Simulation summary

WC predicts that TiPdAl (space group P63/mmc) (+2% biaxial strain in the (0001) plane, other dimensions held) has a DOS near EF (about ±0.2 eV) of 0.741 states/eV per atom.
optB88-vdW gives Ni2RuY3 (space group No. 123) a DOS near EF (about ±0.2 eV) of 0.546 states/eV per atom.
LDA gives AuPt (space group No. 164) a DOS near EF (about ±0.2 eV) of 0.962 states/eV per atom and a ⟨vF⟩ of 4.263 10⁵ m/s.
LDA predicts that GeInTe2 (space group No. 166) (+0.5% uniaxial deformation along [1-100]) has a DOS near EF (about ±0.2 eV) of 0.407 states/eV per atom, a ⟨vF⟩ of 7.690 10⁵ m/s, a strain energy of 0.116 meV atom⁻¹ and a uniaxial stress (tension positive) of 0.258 GPa.
vdW-DF3-opt1 predicts that Ta2Se (space group P4/nmm) has a DOS near EF (about ±0.2 eV) of 0.646 states/eV per atom.
revTPSS predicts that Ni2RuW (space group No. 119) has a DOS near EF (about ±0.2 eV) of 0.874 states/eV per atom and a ⟨vF⟩ of 2.828 10⁵ m/s.
r²SCAN gives PdNiAuIn (space group Pmmm) (-1% biaxial strain in the (001) plane) a DOS near EF (about ±0.2 eV) of 0.265 states/eV per atom, a strain energy of 2.177 meV atom⁻¹ and a direction-averaged in-plane stress σip (positive for tension) of -2.245 GPa.
PBEsol predicts that In3Ir2Sc3 (space group No. 189) has a DOS near EF (about ±0.2 eV) of 0.610 states/eV per atom, a Voigt–Reuss–Hill shear modulus of 49.46 GPa, a VRH-averaged elastic modulus E of 129.3 GPa, a C11 of 185.8 GPa, a C12 of 86.17 GPa and a C13 of 81.96 GPa.
optB86b-vdW predicts that TiIr7 (space group Fm-3m) has a DOS near EF (about ±0.2 eV) of 0.646 states/eV per atom.
r²SCAN predicts that Ta3Sn (space group Pm-3n) (-3.6% biaxial strain in the (001) plane, other dimensions held) has a DOS near EF (about ±0.2 eV) of 0.981 states/eV per atom, a strain energy of 71.21 meV atom⁻¹ and a direction-averaged in-plane stress σip (positive for tension) of -19.02 GPa.
r²SCAN gives BiFeLa3 (space group No. 160) a DOS near EF (about ±0.2 eV) of 0.802 states/eV per atom.
PBEsol gives CV2Zr (space group No. 194) a DOS near EF (about ±0.2 eV) of 1.315 states/eV per atom.
LDA predicts that TaW (space group No. 227) (constrained to the WMo lattice) has a DOS near EF (about ±0.2 eV) of 0.592 states/eV per atom.
rSCAN gives Nb3Ru (space group No. 225) a DOS near EF (about ±0.2 eV) of 0.538 states/eV per atom and a ⟨vF⟩ of 5.406 10⁵ m/s.
r²SCAN predicts that C3Nb2Ta4 (space group No. 156) has a DOS near EF (about ±0.2 eV) of 0.242 states/eV per atom.
HISS gives In3Sc2Sr (space group No. 123) (constrained to the CaSc2In3 lattice) a DOS near EF (about ±0.2 eV) of 0.440 states/eV per atom.
LDA gives NbSe6Ti2 (space group No. 148) a DOS near EF (about ±0.2 eV) of 0.519 states/eV per atom.
OFR2 gives CHfNZr (space group No. 51) a DOS near EF (about ±0.2 eV) of 0.406 states/eV per atom.
PBEsol gives NiSi3Sr2 (space group No. 25) a DOS near EF (about ±0.2 eV) of 0.403 states/eV per atom, a Voigt–Reuss–Hill shear modulus of 46.12 GPa, a VRH-averaged elastic modulus E of 113.5 GPa, an unscreened plasma energy averaged over polarisation directions of 3.349 eV, a mean ρ0 × λ over crystal directions of 22.92 10⁻¹⁶ Ω m² and a Poisson's ratio νH in the Hill approximation of 0.231.
HSE06 gives Co3GaMg2 (space group No. 166) (ε_biax = +2% in the (0001) plane) a DOS near EF (about ±0.2 eV) of 0.191 states/eV per atom, a spin polarisation near the Fermi level of 30.62 % and a maximum atom-resolved spin moment of 2.031 μ_B.
MS0 predicts that Co2HfSi2 (space group No. 139) has a DOS near EF (about ±0.2 eV) of 0.362 states/eV per atom.
optB88-vdW gives In2La3 (space group No. 139) a DOS near EF (about ±0.2 eV) of 1.341 states/eV per atom.
MS-B86bl predicts that MoNi (space group No. 123) has a DOS near EF (about ±0.2 eV) of 1.104 states/eV per atom, a ⟨vF⟩ of 3.847 10⁵ m/s, an unscreened plasma energy averaged over polarisation directions of 6.824 eV, a Drude plasma frequency for light polarized in the basal plane of 7.320 eV, an intraband plasma energy for polarisation parallel to the c axis of 5.706 eV and a mean ρ0 × λ over crystal directions of 5.615 10⁻¹⁶ Ω m².
HSE06 gives B2LaN2Pt2Y (space group No. 99) a DOS near EF (about ±0.2 eV) of 0.206 states/eV per atom.
AM05 gives Hf2N4NbZr (space group No. 187) a DOS near EF (about ±0.2 eV) of 0.350 states/eV per atom.
Experiment gives MnNi3 (Pm-3m) an ordered moment of 3.2 μB (for Mn, ordered alloy). rVV10+SOC predicts that L12 MnNi3 (space group Pm-3m) has a DOS near EF (about ±0.2 eV) of 1.062 states/eV per atom, a maximum atom-resolved spin moment of 3.111 μ_B and a largest magnitude of the atomic orbital moment μL of 0.025 μ_B.
PBEsol predicts that Cd4GeS5 (space group I4/mmm) (on the lattice of Cd4SnS5) has a DOS near EF (about ±0.2 eV) of 0.070 states/eV per atom.
r2SCAN+SOC gives RbCd4P2Bi (space group R-3m) a DOS near EF (about ±0.2 eV) of 0.080 states/eV per atom.
r²SCAN gives Sc2Te (space group No. 139) (biaxially strained by +3% in the (001) plane, cell otherwise fixed) a DOS near EF (about ±0.2 eV) of 1.023 states/eV per atom, a strain energy of 20.24 meV atom⁻¹ and a direction-averaged in-plane stress σip (positive for tension) of 4.359 GPa.
PBEsol predicts that CuHf4Rh (space group No. 123) has a DOS near EF (about ±0.2 eV) of 0.576 states/eV per atom, a Voigt–Reuss–Hill shear modulus of 61.83 GPa, a VRH-averaged elastic modulus E of 162.2 GPa, a C11 of 222.3 GPa, a C12 of 103.1 GPa and a C13 of 113.0 GPa.
optB86b-vdW gives Nb2PtTa2 (space group No. 8) (ε = +3.6% along [010], all other strain components zero) a DOS near EF (about ±0.2 eV) of 0.844 states/eV per atom.
PBEsol predicts that Ag2LaY (space group No. 123) has a DOS near EF (about ±0.2 eV) of 0.906 states/eV per atom, a ⟨vF⟩ of 3.891 10⁵ m/s, an unscreened plasma energy averaged over polarisation directions of 4.607 eV, a Drude plasma frequency for light polarized in the basal plane of 4.920 eV, an intraband plasma energy for polarisation parallel to the c axis of 3.904 eV and a mean ρ0 × λ over crystal directions of 12.25 10⁻¹⁶ Ω m².